First-principles data

Compound & Case & Functional & Remark & Reaction barrier referenced to the separately adsorbed reactants [eV] \\
\hline
reaction PhEt* + O* → cyclo[C(CHCH3)CHCHCHCHCH]* + OH* on Mo(110) & PhEt: ethylbenzene & r²SCAN+rVV10//rev-vdW-DF2 & the same calculation in rev-vdW-DF2 missed its lab check & 1.23 \\
*Ru(CH$_{2}$CHCH$_{2}$)$_{2}$ + *H → *Ru(CH$_{2}$CHCH$_{2}$) + *CH$_{3}$CHCH$_{2}$ on Ru(0001) & - & rev-vdW-DF2 & this method missed its lab check; the barrier may be far too high, as the path may not begin at the reactant's lowest pose & 1.57 \\
the reaction Rh(acac)* + O* → Rh(CH3C(O)CHC(CH2)O)* + OH* on Rh(211) & acac: acetylacetonate & RPBE//rev-vdW-DF2 & - & 1.45 \\
the reaction acac* + H2O* → Hacac* + OH* on Ir(111) & Hacac: acetylacetone (enol), acac: acetylacetonate & rev-vdW-DF2 & this method missed its lab check; the top lies below the separated reactants or products & 0.17 \\